r²SCAN+rVV10 gives TeOF2 (P21) a formation enthalpy of -1.87 eV per atom. r²SCAN+rVV10 predicts that Y3Sr2Te6 (C2/m) has a formation enthalpy of -1.77 eV per atom. DFT (r2SCAN) predicts that Ir2ZrSi (Pnma) has a formation enthalpy of -1.00 eV per atom. DFT (r2SCAN) gives TlMgNa2 (P63/mmc) a formation enthalpy of -0.07 eV per atom. hybrid DFT (HSE06) predicts that Pb3GeO5 (P21) has a formation enthalpy of -1.31 eV per atom. DFT (r2SCAN) predicts that PdNaF3 (Pnma) has a formation enthalpy of -2.06 eV per atom. DFT (r2SCAN) gives BaSb2O7B2 (Pnma) a formation enthalpy of -2.25 eV per atom. DFT (r2SCAN) gives Sc2NaS3 (P-3m1) a formation enthalpy of -2.06 eV per atom. DFT (r2SCAN) predicts that Al3RuSc4 (P4/mmm) has a formation enthalpy of -0.56 eV per atom. r²SCAN+rVV10 gives MnSb2Se4 (C2/m) a formation enthalpy of -0.47 eV per atom. DFT (r2SCAN) predicts that Os2Sr3O9 (R-3m) has a formation enthalpy of -2.13 eV per atom. r²SCAN0 predicts that orthorhombic PbBaO3 has a formation enthalpy of -1.88 eV per atom.